| crystal | space group | case | theory | remark | result |
|---|---|---|---|---|---|
| Al-decorated Σ13 [-111](431) symmetrical tilt boundary in fcc copper | - | substitutional solute on the Cu site, 1.02 atoms nm⁻² | PBEsol + Landauer transport | the same calculation in r2SCAN missed its lab check on pure metals' clean boundaries; may not be converged | excess specific resistance relative to the clean boundary -0.005 fΩ m²; Sharvin-corrected specific resistance 0.136 fΩ m²; ⟨R⟩, average electron reflection probability 13.6 %; area-normalized Landauer conductance 1.000 ×10¹⁵ S/m² |
| AlCl₃ on the (0001) surface of ruthenium | - | - | RPBE//rev-vdW-DF2 | the same calculation in rev-vdW-DF2 missed its lab check; some starts fell apart, so it may be short-lived | adsorption energy (negative values indicate binding) -1.16 eV; formation energy relative to Al(s), HCl(g) and H<sub>2</sub>(g) -4.05 eV |
| Ag-doped Mo(110) with 0.25 ML Ag substituted in the surface layer | - | - | RPBE | the added element's arrangement is assumed | work function 4.5 eV |
| monoclinic HfO<sub>2</sub> | P2<sub>1</sub>/c | Hf vacancy defect (Vac<sub>Hf</sub>), M<sub>tot</sub> = 0 μ_B at q = 0, M<sub>tot</sub> = 1 μ_B at q = -1 | DD-r2SCAN | a lower electronic state was found; the host also self-traps holes; such values missed their lab check | vertical valence-band-to-defect transition energy, initial charge 0 6.43 eV |
| gas-phase negative ion formation via e⁻ + MoHF<sub>3</sub> → MoF<sub>3</sub> + H⁻ | - | - | B2GP-PLYP-D3(BJ)//ωB97X-D3(BJ) | not checked against measurements | 0 K thermochemical threshold energy 1.87 eV |
| CH<sub>3</sub>NC(CH<sub>3</sub>)NCH<sub>2</sub>* + O* → CH<sub>3</sub>NC(CH<sub>3</sub>)NCH* + OH* on Ni(111) | - | - | optB88-vdW//rev-vdW-DF2 | not checked against measurements | reaction energy with each species adsorbed separately 0.19 eV |
| bare (110) face of RuAl | - | Mo atom (in F5Mo; bonded to 5 F, and to Ru of the surface) of reacted MoF6 (split into F5Mo (on Al and Ru) and F (on Al and Ru)), θ = 1.00 nm⁻² | PBEsol ΔSCF on r2SCAN+rVV10 geometries | its lab check passed, but had no case like this; its calibration, in a metal, may not carry over; other products may be lower; less sure for a transition metal in a compound | Mo 3d5/2 BE (vs. E<sub>F</sub>, one-point calibration to experiment) 229.92 eV |
| an O vacancy with added 2 H near the interface of amorphous Al2O3 on bixbyite In2O3(001) | - | 0.1 Å into the amorphous Al2O3 from interface 1 | DFT (r2SCAN) | one site in one model; a nearby site is lower; a lower state of another sort isn't counted; a lower structure may be missing; the passivant doesn't stay bonded at the defect; binding against interstitial H probably comes from the glass's unlike sites, not an attraction; the defect moves or rebonds away from this site; includes a wider rearrangement of the stack; an unsure charge correction; not checked against measurements | binding energy (positive if bound) relative to 2 separate atoms of interstitial H 4.9 Å into the amorphous Al2O3 (Fermi level at mid-gap of bixbyite In2O3) 1.02 eV |